Calculated properties

rutile (titania), Pt-on-Ti substitution, charge -1, spin 1/2, about D2h symmetry, nucleus: Ti with 6 O at 1.91 to 2.01 Å, 2.95 Å from the atom with the most spin, mean of 2 alike by HSE06 (remark: hardly checked against measurements for such a metal; the orbital term is left out, and may be large) → ⁴⁷Ti anisotropic hyperfine coupling b (A∥ = a + 2b) -0.39 MHz